Simulation summary

Compound, Symmetry, Case, Functional, 4ph scattering rate Γ_4ph normalised by the total rate for heat-carrying modes at 300 K (BTE with r2SCAN force constants) [%], "Phonon mean-free-path at a normalised accumulated thermal conductivity of 0.5 at 300 K (Peierls–Boltzmann equation, r²SCAN) [nm]"
Ni4Ta2O9, P-3c1, temperature: 300, r2SCAN meta-GGA, 5.3, 83.9